First-principles data

Compound & Space group & Case & Theory & Bulk modulus B$_{0}$ [GPa] & experiment \\
\hline
Sc4AuCd3 & P4/mmm & - & r2SCAN & 82 & - \\
Pd5TlAs & P4/mmm & - & PBEsol & 166 & - \\
YCrO3 & Pnma & - & r2SCAN & 208 & bulk modulus 208.4 GPa \\
hexagonal Al & P6/mmm & - & r2SCAN & 56 & Al (Fm-3m): bulk modulus 75.5 GPa (293 K) \\
rhombohedral Ba2 C6 Mg1 N6 O6 & R$\bar{3}$ & - & r2SCAN & 72 & - \\
cubic O8 Sr6 Zr1 & Fm$\bar{3}$m & - & r²SCAN+rVV10 & 96 & - \\
hexagonal P12 Ru19 Zr5 & P$\bar{6}$2m & - & r2SCAN & 251 & - \\
rhombohedral C3 N1 Ti4 & R$\bar{3}$m & - & r2SCAN & 271 & - \\
triclinic F6 Mo1 Pb1 & P$\bar{1}$ & - & r2SCAN & 51 & - \\
rhombohedral Al1 Co2 Fe2 & R$\bar{3}$m & - & r2SCAN & 183 & - \\
tetragonal Fe5 Ni4 & I4/mmm & - & r2SCAN & 189 & - \\
tetragonal Ba2 O4 Rh1 & I4/mmm & - & r2SCAN & 119 & - \\
tetragonal As1 H1 Li1 Y1 & P4/nmm & - & r²SCAN+rVV10 & 58 & - \\
monoclinic C2 Se1 Th2 & C2/c & - & r2SCAN & 102 & - \\
tetragonal Au4 Mg1 Pd4 & I4/mmm & - & r2SCAN & 155 & - \\
triclinic Ag1 F6 Ti1 & P$\bar{1}$ & - & r²SCAN+U+rVV10 & 32 & - \\
MnP-type RhSi & - & - & r²SCAN+rVV10 & 218 & - \\
orthorhombic Rb2 S5 & P2$_{1}$2$_{1}$2$_{1}$ & - & r2SCAN & 12 & - \\
kusachiite (Bi$_{2}$CuO$_{4}$) & - & - & r²SCAN+U & 61 & - \\
Fe3SnC & Pm-3m & - & PBEsol & 245 & - \\
cubic ordered Hg$_{0.75}$Zn$_{0.25}$S & P$\bar{4}$3m & - & r²SCAN+rVV10 & 66 & - \\
tetragonal Ge1 Sc1 Sr1 & I4/mmm & non-spin-polarized & r2SCAN & 45 & - \\
monoclinic Hf3 O1 Zr1 & Cm & - & r2SCAN & 139 & - \\
cubic GeTe & Fm$\bar{3}$m & - & r2SCAN & 52 & GeTe (R3m): bulk modulus 49.9 GPa \\